Calculated properties

* RbMg2InCl6 (space group Fm-3m): the Bethe-Salpeter equation (on r2SCAN's bands) total oscillator strength of the first bright exciton 11.94 per nm³, splitting between the lowest singlet and triplet excitons 1141.2 meV, best-polarised oscillator strength of the first bright exciton 11.9 per nm³, binding energy of the lowest singlet exciton by the Bethe-Salpeter equation 0.701 eV, height of the first bright exciton above the lowest singlet 0.000 meV
* ThCr₂B₆ (space group Immm): r²SCAN energy of formation -0.56 eV/atom